DD-PBE0 on HSE06 geometries gives an In dopant on a Hf site in polar orthorhombic hafnia in Pca2₁, orthorhombic (charge +1, spin 1, about C1 symmetry, nucleus: O with 2 Hf at 2.03 to 2.14 Å, 1 O at 2.34 Å and 1 In at 2.44 Å, 2.97 Å from the atom with the most spin) (remark: a lower, rearranged state exists; the electron may be partly the host's own) an isotropic ¹⁷O hyperfine coupling a of -19.0 MHz, an axial ¹⁷O hyperfine coupling b (A∥ = a + 2b) of -40.9 MHz, a quadrupole coupling eQVzz/h of ¹⁷O of -9.13 MHz and a net spin on the atom (in its Voronoi cell) of 0.516 electrons.